Relaxed structures from a DFT study of a Si dangling bond (backed by two O and one Si) near the interface of SiO2 on Si(111)

They can include metastable forms and reference structures, such as a clean host or a free molecule. Learned potentials proposed many of the starting structures, and made any amorphous part.

A reaction's end (H7O86Si182, net moment 1 μB), relaxed in r2SCAN:
275
Lattice="11.5491 0 0 0 13.3358 0 -0.2515 0.7446 30.4363" pbc="T T T"
Si 7.598 0.205 0.647
Si 9.52 3.627 0.567
Si 11.422 0.284 0.682
Si 1.939 3.458 0.732
Si 0.01 6.9 0.721
Si 3.729 6.936 0.71
Si 1.833 10.282 0.707
Si 5.588 10.332 0.684
Si 9.569 10.266 0.664
Si 3.766 0.395 0.774
Si 5.653 3.602 0.811
Si 7.591 6.856 0.839
Si 7.573 9.171 1.342
Si 7.624 2.465 1.396
Si 11.441 2.51 1.43
Si 1.833 12.526 1.426
Si 1.877 5.723 1.478
Si 9.587 5.813 1.477
Si 11.473 9.14 1.474
Si 3.731 9.154 1.506
Si 5.656 12.525 1.496
Si 9.527 12.476 1.474
Si 5.632 5.821 1.569
Si 3.799 2.504 1.748
Si 7.602 9.165 3.748
Si 7.628 2.477 3.788
Si 11.457 2.499 3.813
Si 1.858 5.782 3.845
Si 9.569 5.811 3.835
Si 11.462 9.147 3.83
Si 1.834 12.505 3.805
Si 9.534 12.486 3.83
Si 5.666 5.828 3.905
Si 3.757 9.156 3.855
Si 5.676 12.503 3.853
Si 3.776 2.493 4.04
Si 9.541 1.375 4.61
Si 7.624 4.705 4.596
Si 11.474 4.702 4.642
Si 1.835 8.023 4.609
Si 9.52 8.049 4.591
Si 5.696 8.065 4.624
Si 3.746 11.387 4.628
Si 7.606 11.369 4.6
Si 11.464 11.377 4.605
Si 1.809 1.368 4.657
Si 5.726 1.371 4.673
Si 3.762 4.726 4.725
Si 1.823 1.365 7.017
Si 5.717 1.368 7.02
Si 9.544 1.375 6.975
Si 7.631 4.714 6.961
Si 11.477 4.71 6.994
Si 1.846 8.037 6.967
Si 9.536 8.048 6.966
Si 5.703 8.061 6.984
Si 3.76 11.384 6.992
Si 7.621 11.368 6.966
Si 11.466 11.378 6.968
Si 3.771 4.721 7.053
Si 7.634 0.245 7.775
Si 11.448 0.25 7.79
Si 3.769 0.268 7.789
Si 1.84 3.594 7.789
Si 5.717 3.602 7.766
Si 9.546 3.599 7.754
Si 7.617 6.935 7.768
Si 11.469 6.94 7.757
Si 3.775 6.951 7.777
Si 1.831 10.257 7.757
Si 5.694 10.278 7.772
Si 9.546 10.267 7.766
Si 1.855 3.597 10.137
Si 5.735 3.601 10.112
Si 9.557 3.604 10.106
Si -0.058 6.943 10.12
Si 3.786 6.939 10.125
Si 7.627 6.939 10.137
Si 1.836 10.252 10.116
Si 5.708 10.276 10.133
Si 9.559 10.271 10.135
Si 7.634 13.58 10.129
Si 3.78 0.269 10.159
Si 11.453 13.582 10.152
Si -0.081 2.483 10.891
Si 3.805 2.517 10.892
Si 7.652 2.468 10.886
Si 1.868 5.821 10.907
Si 5.699 5.812 10.912
Si 9.568 5.832 10.879
Si -0.083 9.148 10.948
Si 3.773 9.161 10.885
Si 7.638 9.169 10.92
Si 1.842 12.468 10.899
Si 5.71 12.486 10.94
Si 9.53 12.478 10.968
Si -0.066 2.483 13.237
Si 3.831 2.545 13.241
Si 7.673 2.462 13.235
Si 9.588 5.837 13.226
Si 3.777 9.16 13.227
Si 1.891 5.821 13.269
Si 5.702 5.803 13.274
Si -0.088 9.143 13.33
Si 7.649 9.176 13.286
Si 1.839 12.455 13.251
Si 5.714 12.485 13.309
Si 9.511 12.487 13.347
Si 1.907 1.383 13.869
Si 7.677 4.694 13.931
Si 5.731 1.401 14.019
Si -0.043 4.706 13.998
Si 1.88 8.038 14.045
Si 5.712 8.047 13.955
Si 3.775 11.359 14.037
Si 9.585 1.389 14.112
Si 9.525 8.014 14.121
Si -0.108 11.38 14.085
Si 3.785 4.731 14.175
Si 7.6 11.357 14.204
Si 1.959 1.351 16.163
Si 7.708 4.659 16.247
Si -0.016 4.687 16.345
Si 5.719 8.049 16.274
Si 5.736 1.406 16.361
Si 1.925 8.047 16.402
Si 3.754 11.34 16.388
Si 11.392 11.379 16.45
Si 9.619 1.408 16.505
Si 9.482 7.954 16.518
Si 3.8 4.741 16.622
Si 7.564 11.334 16.636
Si 1.836 3.481 17.149
Si 5.818 3.63 17.15
Si -0.013 6.918 17.098
Si 1.777 10.275 17.108
Si 0.085 13.648 17.078
Si 3.831 13.577 17.058
Si 9.625 3.671 17.238
Si 7.469 6.785 17.164
Si 7.628 13.651 17.186
Si 3.884 7.048 17.311
Si 5.572 10.156 17.296
Si 9.514 10.166 17.321
H 3.802 13.6 18.54
O 0.555 0.557 18.665
O 6.958 6.456 18.734
O 7.454 0.576 18.815
O 1.493 3.16 18.805
O 6.156 3.858 18.767
O 1.629 10.267 18.751
O 9.78 3.91 18.893
O 4.156 7.42 18.931
O 5.244 9.847 18.917
O 9.592 9.915 18.977
Si 0.056 6.891 19.408
Si 1.209 1.723 19.565
Si 6.579 5.153 19.644
H 1.316 4.781 19.722
Si 4.552 8.709 19.867
O 1.28 5.73 20.009
O 10.229 6.29 20.043
O 8.031 11.699 20.047
Si 9.52 4.807 20.219
O 0.631 8.213 20.156
Si 1.624 9.538 20.172
Si 8.052 13.305 20.167
O 2.582 1.22 20.251
O 9.548 0.526 20.399
Si 8.919 10.391 20.368
O 7.935 4.859 20.488
O 3.142 9.147 20.551
O 5.328 5.366 20.667
O 0.165 1.968 20.769
H 1.457 5.872 21.006
O 7.988 9.262 21.049
O 5.539 8.474 21.155
O 1.109 10.598 21.263
O 10.051 10.748 21.445
O 7.196 13.751 21.429
Si 10.679 0.93 21.466
O 10.206 4.209 21.542
O 4.791 1.437 21.571
Si 3.195 1.519 21.707
O -0.105 12.918 21.91
Si 6.716 9.174 22.05
Si -0.116 11.305 22.032
O 2.743 3.011 22.187
Si 5.244 5.499 22.274
Si 6.041 0.872 22.416
O 1.445 6.439 22.469
O 6.303 10.647 22.581
O 10.104 1.821 22.704
O 6.676 6.114 22.666
O 3.968 6.414 22.751
H 0.551 6.624 22.774
O 2.639 13.806 22.819
Si 10.488 3.394 22.907
O 5.176 4.093 23.061
O 0.481 3.566 23.294
O 5.538 12.986 23.315
O 6.648 1.989 23.398
O 7.103 8.428 23.458
Si 2.037 3.389 23.606
Si 2.618 6.25 23.634
O -0.023 10.889 23.573
Si 6.024 11.566 23.88
Si 7.03 6.912 24.015
O 9.72 4.072 24.134
Si 6.028 3.261 24.153
O 2.59 4.76 24.221
Si 2.255 0.671 24.392
O 8.425 6.355 24.646
O 0.728 13.581 24.632
O 2.335 2.253 24.699
O 7.248 4.064 24.807
O 4.806 11.012 24.78
O 7.32 11.756 24.843
O 2.257 7.193 24.886
O 2.28 10.836 24.941
H 9.841 13.073 24.868
O 5.785 6.608 25.032
Si 0.688 10.598 24.982
Si 8.653 4.791 25.085
O 0.502 9.041 25.307
O 3.29 13.202 25.325
O 5.035 2.843 25.352
Si 3.532 11.619 25.572
Si 11.091 13.075 25.624
Si 1.412 7.946 26.06
O 0.016 11.578 26.076
Si 7.529 11.979 26.441
O 9.095 4.68 26.629
Si 5.717 6.263 26.626
O 7.513 13.546 26.825
O 10.934 0.686 26.907
Si 5.081 3.245 26.924
O 0.313 7.119 26.936
O 8.932 11.296 26.881
O 5.795 4.701 27.017
O 7.014 7.042 27.144
O 2.46 8.573 27.121
O 4.327 6.782 27.231
O 6.348 11.253 27.239
O 3.746 11.418 27.162
O 3.617 3.316 27.571
O 5.905 2.12 27.721
O 8.471 2.427 27.78
O 10.924 3.176 27.818
O 10.616 9.369 27.788
O 1.552 1.777 27.911
Si 9.406 3.724 27.905
Si 7.3 1.352 27.953
Si -0.047 1.676 28.039
Si 3.736 8.071 27.992
O 4.88 9.206 27.989
Si 5.009 10.815 27.99
O 9.443 7.051 28.081
Si 10.885 7.779 28.068
Si 9.297 10.276 28.084
O 8.051 9.244 28.24
Si 7.946 7.633 28.291
Si 2.678 2.637 28.69
O 9.187 4.445 29.337
O 7.323 0.731 29.438
O 9.455 11.117 29.448
O 11.062 1.071 29.468
O 0.003 7.597 29.518
O 3.342 7.688 29.495
O 5.061 11.333 29.504
O 3.507 1.58 29.605
O 1.975 3.819 29.568
H 1.597 10.984 29.649
O 7.246 7.223 29.667
H 5.239 4.36 29.764

A reaction's end (H7O86Si182, net moment 1 μB), relaxed in r2SCAN:
275
Lattice="11.5491 0 0 0 13.3358 0 -0.2515 0.7446 30.4363" pbc="T T T"
Si 7.616 0.209 0.649
Si 9.542 3.643 0.55
Si 11.435 0.292 0.686
Si 1.952 3.459 0.731
Si 0.034 6.916 0.729
Si 3.762 6.945 0.74
Si 1.85 10.283 0.71
Si 9.583 10.271 0.666
Si 5.604 10.353 0.682
Si 3.777 0.396 0.774
Si 5.67 3.606 0.805
Si 7.615 6.867 0.832
Si 7.584 9.179 1.339
Si 7.646 2.474 1.379
Si 11.453 2.517 1.43
Si 1.845 12.527 1.427
Si 1.898 5.726 1.475
Si 9.609 5.822 1.473
Si 11.488 9.149 1.484
Si 3.752 9.166 1.514
Si 5.672 12.537 1.504
Si 9.543 12.479 1.478
Si 5.663 5.822 1.573
Si 3.816 2.507 1.742
Si 7.611 9.16 3.743
Si 7.642 2.472 3.774
Si 11.465 2.494 3.809
Si 1.87 5.773 3.84
Si 9.582 5.806 3.829
Si 11.473 9.143 3.834
Si 1.842 12.497 3.804
Si 9.544 12.478 3.832
Si 5.683 5.819 3.904
Si 3.77 9.153 3.858
Si 5.686 12.5 3.857
Si 3.787 2.486 4.032
Si 9.548 1.368 4.605
Si 7.638 4.695 4.592
Si 11.483 4.694 4.638
Si 1.845 8.014 4.605
Si 9.528 8.043 4.586
Si 5.707 8.057 4.623
Si 3.755 11.381 4.629
Si 7.614 11.361 4.6
Si 11.473 11.371 4.61
Si 1.818 1.361 4.651
Si 5.739 1.368 4.668
Si 3.774 4.718 4.719
Si 1.826 1.35 7.009
Si 5.722 1.354 7.013
Si 9.545 1.359 6.969
Si 3.775 4.704 7.047
Si 7.636 4.697 6.953
Si 11.479 4.693 6.988
Si 1.848 8.017 6.961
Si 5.706 8.043 6.981
Si 9.539 8.033 6.958
Si 3.762 11.365 6.99
Si 7.623 11.351 6.965
Si 11.467 11.361 6.969
Si 7.633 0.229 7.772
Si 11.448 0.235 7.785
Si 3.771 0.25 7.779
Si 1.84 3.578 7.784
Si 5.72 3.587 7.763
Si 9.546 3.583 7.751
Si 3.775 6.933 7.775
Si 7.621 6.917 7.763
Si 11.467 6.922 7.753
Si 1.831 10.235 7.755
Si 9.545 10.248 7.769
Si 5.694 10.258 7.773
Si 1.843 3.574 10.13
Si 5.727 3.58 10.107
Si 9.545 3.581 10.1
Si -0.071 6.915 10.114
Si 3.775 6.915 10.123
Si 7.622 6.915 10.129
Si 1.824 10.219 10.112
Si 5.696 10.246 10.133
Si 9.547 10.244 10.139
Si 3.769 13.575 10.144
Si 7.622 13.556 10.124
Si 11.443 13.562 10.144
Si 7.639 2.444 10.887
Si 3.793 2.487 10.874
Si 11.452 2.462 10.888
Si 1.852 5.798 10.91
Si 5.691 5.794 10.908
Si 9.555 5.806 10.889
Si 3.759 9.133 10.895
Si 7.622 9.138 10.927
Si 1.828 12.437 10.885
Si 5.695 12.459 10.937
Si 11.452 9.116 10.955
Si 9.518 12.456 10.964
Si 7.654 2.432 13.235
Si -0.092 2.459 13.231
Si 3.811 2.505 13.215
Si 9.57 5.803 13.239
Si 3.753 9.121 13.239
Si 1.817 12.415 13.232
Si 1.866 5.788 13.27
Si 5.69 5.779 13.266
Si -0.108 9.097 13.337
Si 7.629 9.134 13.295
Si 5.689 12.451 13.305
Si 9.492 12.457 13.338
Si 1.878 1.344 13.837
Si 7.651 4.663 13.943
Si 5.705 1.369 14.013
Si -0.066 4.675 14.028
Si 5.68 8.014 13.999
Si 3.746 11.326 14.042
Si 9.562 1.358 14.121
Si 3.771 4.692 14.135
Si 1.856 7.999 14.077
Si 11.415 11.339 14.073
Si 9.498 7.978 14.152
Si 7.575 11.322 14.191
Si 1.906 1.303 16.119
Si 7.674 4.608 16.259
Si 5.662 8.015 16.32
Si 5.695 1.361 16.354
Si -0.04 4.679 16.377
Si 1.846 7.997 16.432
Si 3.687 11.308 16.392
Si 11.339 11.321 16.43
Si 9.585 1.373 16.515
Si 3.789 4.68 16.544
Si 9.434 7.888 16.55
Si 7.52 11.283 16.61
Si 3.773 13.549 17.035
Si 1.812 3.422 17.12
Si 5.776 3.582 17.146
Si 1.715 10.225 17.126
Si 0.048 13.583 17.062
Si 7.398 6.72 17.196
Si -0.079 6.873 17.229
Si 7.588 13.6 17.164
Si 9.598 3.644 17.255
Si 5.504 10.144 17.312
Si 9.46 10.114 17.32
Si 3.449 6.769 17.711
H 3.734 13.601 18.514
H 2.464 6.133 18.624
O 0.559 13.778 18.631
O 1.515 3.014 18.731
O 7.406 0.504 18.787
O 6.03 3.825 18.767
O 6.956 6.367 18.761
O 1.547 10.24 18.754
O 9.698 3.888 18.895
O 4.426 7.49 18.863
O 5.226 9.952 18.947
O 9.541 9.933 18.971
Si 1.193 1.626 19.535
Si 0.014 6.741 19.585
Si 6.495 5.09 19.678
H 1.102 4.752 19.826
Si 4.572 8.761 19.873
O 10.025 6.302 20.023
O 0.517 8.2 20.14
O 7.946 11.652 20.096
Si 8.025 13.26 20.145
Si 9.422 4.792 20.231
O 1.003 5.62 20.237
Si 1.555 9.459 20.165
O 2.537 1.1 20.257
O 9.557 13.727 20.302
Si 8.898 10.378 20.387
O 7.831 4.734 20.514
O 3.096 9.067 20.457
O 0.104 1.91 20.687
O 5.247 5.341 20.694
O 8.001 9.233 21.081
O 5.523 8.56 21.184
O 1.109 10.555 21.261
Si 10.636 0.869 21.401
O 10.047 10.752 21.438
O 7.221 13.828 21.392
O 4.778 1.44 21.511
O 10.106 4.167 21.536
Si 3.18 1.511 21.675
O -0.1 12.9 21.904
Si -0.105 11.285 22.02
O 2.708 3.017 22.063
Si 6.728 9.195 22.082
Si 5.153 5.537 22.301
Si 6.046 0.932 22.364
O 9.952 1.743 22.59
O 6.357 10.678 22.618
O 6.616 6.118 22.657
O 1.443 7.255 22.686
O 3.932 6.508 22.765
O 2.674 13.842 22.85
Si 10.388 3.298 22.853
H 0.745 7.725 23.149
O 0.386 3.286 23.213
O 5.056 4.16 23.152
O 6.614 2.085 23.325
O 5.597 13.044 23.29
Si 1.951 3.441 23.442
O 7.102 8.425 23.476
Si 2.531 6.482 23.6
O 0.007 10.876 23.568
O 2.246 4.931 23.897
Si 6.07 11.634 23.883
Si 7.027 6.897 24
O 9.677 3.964 24.13
Si 5.984 3.301 24.158
Si 2.307 0.803 24.411
O 2.408 2.406 24.608
O 8.437 6.327 24.592
O 0.788 13.698 24.698
O 7.21 4.09 24.819
O 4.849 11.123 24.801
H 9.906 13.106 24.833
O 2.329 10.958 24.922
O 7.365 11.815 24.852
Si 0.756 10.629 24.967
Si 8.648 4.767 25.053
O 5.804 6.62 25.05
O 2.442 7.142 25.093
O 0.652 9.058 25.291
O 5.062 2.807 25.387
O 3.338 13.331 25.362
Si 3.571 11.739 25.576
Si 11.137 13.11 25.618
Si 1.516 7.971 26.122
O 0.057 11.604 26.051
Si 7.564 12.03 26.446
O 9.104 4.684 26.604
Si 5.745 6.277 26.637
O 7.542 13.598 26.828
O 10.917 0.673 26.933
Si 5.093 3.249 26.943
O 8.963 11.342 26.892
O 5.783 4.714 27.035
O 0.37 7.171 26.966
O 7.072 7.018 27.144
O 2.497 8.647 27.22
O 3.781 11.493 27.166
O 4.394 6.838 27.287
O 6.387 11.312 27.262
O 3.622 3.313 27.581
O 5.915 2.144 27.776
O 8.478 2.462 27.828
O 10.937 3.185 27.813
O 10.647 9.408 27.782
O 1.553 1.771 27.91
Si 9.426 3.753 27.891
Si 7.315 1.379 27.973
Si -0.048 1.681 28.037
Si 3.796 8.126 28.035
O 4.927 9.272 28.029
Si 5.036 10.881 27.994
O 9.492 7.079 28.094
Si 10.927 7.822 28.075
Si 9.32 10.301 28.075
O 8.079 9.26 28.213
Si 7.988 7.647 28.279
Si 2.679 2.63 28.687
O 9.229 4.487 29.327
O 7.346 0.723 29.447
O 11.07 1.09 29.478
O 0.033 7.65 29.534
O 3.408 7.716 29.535
O 9.469 11.121 29.456
O 5.074 11.398 29.515
O 3.505 1.571 29.607
O 1.978 3.809 29.573
O 7.282 7.25 29.661
H 1.613 10.978 29.654
H 5.25 4.372 29.761

A reaction's end (H7O86Si182, net moment 1 μB), relaxed in r2SCAN:
275
Lattice="11.5491 0 0 0 13.3358 0 -0.2515 0.7446 30.4363" pbc="T T T"
Si 7.615 0.201 0.641
Si 9.54 3.627 0.552
Si 11.438 0.284 0.684
Si 1.955 3.451 0.724
Si 0.03 6.901 0.725
Si 3.752 6.933 0.728
Si 1.851 10.275 0.707
Si 5.605 10.335 0.683
Si 9.586 10.262 0.663
Si 3.78 0.389 0.766
Si 5.671 3.599 0.803
Si 7.613 6.854 0.838
Si 7.588 9.168 1.339
Si 7.644 2.463 1.382
Si 11.457 2.509 1.428
Si 1.848 12.52 1.422
Si 1.895 5.716 1.476
Si 9.607 5.808 1.474
Si 11.49 9.137 1.478
Si 3.75 9.153 1.511
Si 5.673 12.525 1.494
Si 9.542 12.472 1.472
Si 5.656 5.815 1.571
Si 3.817 2.499 1.738
Si 7.615 9.157 3.744
Si 7.644 2.471 3.775
Si 11.47 2.493 3.808
Si 1.871 5.771 3.841
Si 9.584 5.803 3.831
Si 11.476 9.141 3.83
Si 1.847 12.497 3.8
Si 5.69 12.498 3.85
Si 9.547 12.478 3.826
Si 5.682 5.819 3.903
Si 3.772 9.15 3.856
Si 3.79 2.486 4.029
Si 9.553 1.368 4.603
Si 7.639 4.695 4.592
Si 11.486 4.693 4.641
Si 1.848 8.013 4.605
Si 9.533 8.041 4.587
Si 5.71 8.056 4.623
Si 3.758 11.382 4.624
Si 7.618 11.361 4.597
Si 11.477 11.371 4.603
Si 1.822 1.362 4.65
Si 5.741 1.366 4.666
Si 3.776 4.717 4.721
Si 1.832 1.357 7.01
Si 5.727 1.36 7.011
Si 9.552 1.366 6.967
Si 3.78 4.709 7.048
Si 7.639 4.703 6.954
Si 11.485 4.699 6.99
Si 1.853 8.023 6.961
Si 5.712 8.05 6.982
Si 9.544 8.038 6.961
Si 3.768 11.374 6.986
Si 7.629 11.358 6.962
Si 11.474 11.368 6.963
Si 1.838 10.245 7.749
Si 7.641 0.237 7.77
Si 11.455 0.243 7.785
Si 3.777 0.259 7.782
Si 1.846 3.585 7.789
Si 5.725 3.592 7.765
Si 9.551 3.59 7.752
Si 3.781 6.939 7.776
Si 7.625 6.924 7.767
Si 11.475 6.928 7.756
Si 5.699 10.268 7.769
Si 9.553 10.257 7.764
Si 3.779 0.258 10.149
Si 1.852 3.588 10.137
Si 5.733 3.591 10.111
Si 9.553 3.594 10.102
Si -0.06 6.927 10.117
Si 3.783 6.927 10.124
Si 7.627 6.928 10.135
Si 1.833 10.235 10.106
Si 5.703 10.264 10.128
Si 9.558 10.26 10.134
Si 7.633 13.572 10.123
Si 11.453 13.577 10.145
Si -0.089 2.477 10.894
Si 3.8 2.506 10.89
Si 7.648 2.459 10.891
Si 1.863 5.812 10.919
Si 5.696 5.803 10.914
Si 9.564 5.819 10.889
Si -0.086 9.132 10.948
Si 3.767 9.149 10.889
Si 7.631 9.159 10.916
Si 1.839 12.452 10.884
Si 5.707 12.477 10.937
Si 9.528 12.471 10.965
Si -0.082 2.48 13.239
Si 3.817 2.532 13.237
Si 7.664 2.453 13.241
Si 9.585 5.821 13.238
Si 3.763 9.143 13.232
Si 1.831 12.434 13.23
Si 1.883 5.807 13.284
Si 5.691 5.792 13.275
Si -0.095 9.117 13.328
Si 7.64 9.161 13.278
Si 5.707 12.477 13.306
Si 9.504 12.479 13.341
Si 1.885 1.36 13.847
Si 7.663 4.687 13.943
Si 5.715 1.394 14.025
Si -0.051 4.697 14.039
Si 5.7 8.038 13.964
Si 3.765 11.35 14.032
Si 9.572 1.38 14.129
Si 1.868 8.023 14.078
Si 9.508 8.004 14.13
Si 11.429 11.358 14.066
Si 3.776 4.716 14.187
Si 7.59 11.347 14.196
Si 1.917 1.334 16.131
Si 7.685 4.653 16.258
Si 5.691 8.04 16.284
Si 5.709 1.409 16.369
Si -0.021 4.708 16.391
Si 1.881 8.027 16.44
Si 3.733 11.337 16.38
Si 11.368 11.345 16.422
Si 9.6 1.406 16.527
Si 9.478 7.932 16.521
Si 3.76 4.731 16.633
Si 7.55 11.329 16.622
Si 3.792 13.579 17.034
Si 1.759 10.27 17.112
Si 0.057 13.599 17.067
Si 1.812 3.44 17.153
Si 5.784 3.639 17.161
Si 7.453 6.786 17.168
Si -0.044 6.92 17.193
Si 7.601 13.643 17.182
Si 9.61 3.682 17.252
Si 3.855 7.039 17.328
Si 9.489 10.145 17.31
Si 5.556 10.162 17.288
H 3.749 13.615 18.514
O 1.517 2.943 18.732
O 6.955 6.45 18.737
O 1.626 10.322 18.745
O 0.531 13.736 18.657
O 7.407 0.536 18.81
O 6.105 3.877 18.78
O 9.723 3.939 18.891
O 4.215 7.458 18.913
O 5.243 9.89 18.912
O 9.562 9.917 18.959
Si 1.184 1.58 19.55
O 2.709 5.297 19.559
Si 0.104 6.838 19.553
Si 6.568 5.16 19.662
H 2.361 4.446 19.846
Si 4.547 8.75 19.864
H 3.579 5.39 19.972
O 10.137 6.347 20.058
O 0.553 8.316 20.146
O 7.986 11.658 20.053
Si 9.499 4.847 20.227
Si 1.6 9.572 20.167
Si 8.023 13.264 20.157
O 2.53 1.056 20.276
Si 8.913 10.373 20.368
O 9.532 13.787 20.354
O 7.904 4.848 20.511
O 3.127 9.175 20.517
O 0.121 1.901 20.717
O 5.31 5.393 20.689
O 7.997 9.245 21.069
O 5.53 8.517 21.154
O 1.131 10.669 21.253
Si 10.623 0.905 21.446
O 10.06 10.743 21.423
O 7.194 13.742 21.424
O 4.772 1.389 21.536
O 10.183 4.207 21.526
Si 3.173 1.447 21.695
Si -0.118 11.309 22.033
O -0.158 12.923 21.97
O 2.724 2.958 22.107
Si 6.715 9.189 22.058
Si 5.209 5.541 22.308
Si 6.034 0.881 22.396
O 9.992 1.814 22.638
O 1.393 6.837 22.571
O 6.316 10.668 22.589
O 6.659 6.129 22.675
O 3.95 6.471 22.757
Si 10.444 3.368 22.868
H 0.611 7.257 22.935
O 2.659 13.771 22.857
O 5.126 4.132 23.091
O 6.629 2.038 23.339
O 0.439 3.399 23.251
O 5.566 13.016 23.343
Si 2.007 3.389 23.509
O 7.092 8.443 23.47
Si 2.554 6.36 23.598
O -0.012 10.853 23.567
Si 6.043 11.587 23.887
O 2.457 4.819 24.041
Si 7.032 6.924 24.019
Si 6.016 3.282 24.139
O 9.717 4.057 24.122
Si 2.287 0.714 24.419
O 2.393 2.308 24.647
O 8.431 6.36 24.637
O 0.761 13.632 24.687
O 7.242 4.079 24.793
O 4.827 11.046 24.798
O 7.344 11.757 24.849
O 2.301 10.884 24.933
H 9.873 13.081 24.856
O 5.796 6.623 25.048
O 2.375 7.157 25.005
Si 0.719 10.593 24.971
Si 8.657 4.792 25.063
O 0.579 9.031 25.303
O 5.061 2.825 25.357
O 3.315 13.248 25.37
Si 3.55 11.658 25.581
Si 11.112 13.075 25.628
Si 1.475 7.944 26.093
O 0.029 11.57 26.06
Si 7.549 11.987 26.443
O 9.098 4.677 26.613
Si 5.733 6.264 26.634
O 7.53 13.556 26.822
Si 5.094 3.24 26.921
O 8.95 11.306 26.889
O 10.923 13.99 26.935
O 5.798 4.7 27.02
O 0.353 7.13 26.957
O 7.044 7.023 27.152
O 2.482 8.602 27.18
O 3.763 11.426 27.172
O 4.363 6.794 27.272
O 6.371 11.268 27.255
O 3.627 3.305 27.566
O 5.914 2.122 27.738
O 8.478 2.435 27.796
O 10.933 3.169 27.804
O 10.638 9.376 27.788
O 1.556 1.766 27.905
Si 9.419 3.729 27.888
Si 7.311 1.355 27.953
Si -0.044 1.669 28.034
Si 3.769 8.086 28.018
O 4.913 9.22 28.023
Si 5.028 10.83 27.996
O 9.475 7.054 28.089
Si 10.915 7.788 28.071
Si 9.317 10.277 28.081
O 8.073 9.242 28.238
Si 7.975 7.629 28.288
Si 2.685 2.626 28.678
O 9.216 4.453 29.327
O 7.338 0.721 29.437
O 11.075 1.082 29.477
O 0.023 7.613 29.528
O 3.375 7.691 29.521
O 9.475 11.111 29.452
O 5.073 11.355 29.512
O 3.512 1.569 29.599
O 1.985 3.808 29.564
O 7.276 7.222 29.67
H 1.616 10.972 29.651
H 5.255 4.364 29.758
